{"compound": "Y3ZnN", "space_group": "Pm-3m", "method": "HISS", "density of states within about 0.4 eV of the Fermi level [states/eV per atom]": 0.477}
{"compound": "Rb2CuAuC4", "space_group": "P4/mmm, no. 123", "system": "superlattice period 2 + 2", "method": "r²SCAN+D3(BJ)", "remark": "doubtful: it includes the strain energy of another functional's geometry", "formation energy [eV per atom]": 0.20}
{"compound": "Sn3Te", "space_group": "P4/mmm, no. 123", "method": "rMS-RPBEl", "remark": "doubtful", "density of states within about 0.4 eV of the Fermi level [states/eV per atom]": 0.481}
{"compound": "TiVB2", "space_group": "Pmc21", "system": "1 + 1 superlattice", "method": "MACE-MPA-0 (machine-learned potential)", "elastic Debye temperature [K]": 906.5}